Computed values

K2O in P-3, #147 | DFT (PBE) | lattice constant a 7.055 Å | lattice constant c 4.530 Å
CdZnO2 (11-20) in P3m1, #156, 8.4 Å film | DFT (PBEsol) | surface energy 0.74 J/m2
LaFe2Si2 in I4/mmm, (100) surface, 8.1 Å film | DFT-LDA (remark: doubtful) | work function 4.37 eV
Cd2HgZn2Te5 in Cm, #8 | DFT (PBE) | mean electron effective mass 0.04 m_e
beta-Si3N4 in P63/m, (0001) surface, 5.8 Å film | DFT-LDA | electron affinity 4.17 eV; vs measured: Si3N4 (amorphous): electron affinity = 2 eV
WMoO4 in Cm, #8, two-dimensional (2D) nanosheet, 2 layers | PBE+D3(BJ) | cleavage energy 0.49 J/m2
Na4BaS2I2 in P4/mmm, Te substituting for I (4-fold site), 25% Te | LDA (VWN) | net spin moment of the cell 0.926 μB | largest spin moment on one atom 0.291 μB
CoNi2Si6 in P-3m1, #164 | DFT (PBEsol) | density of states within about 0.4 eV of the Fermi level 0.209 states/eV per atom
BaPtP in P213, #198, Te_P center, 25% Te | r2SCAN meta-GGA | lattice constant a 6.724 Å | mean distance from the doped site to its 3 nearest neighbours 2.743 Å | change in volume per atom 7.337 %
Al2AsN (010) in Cm, #8, 8.9 Å film | DFT-LDA | ionization energy 4.53 eV
W2Se3Te in Pmc21, #26 | PBE+D3(BJ) (remark: doubtful) | mean electron effective mass 0.44 m_e
CdZnCl4 in C2/m | PBE+D3(BJ) | bulk modulus 23 GPa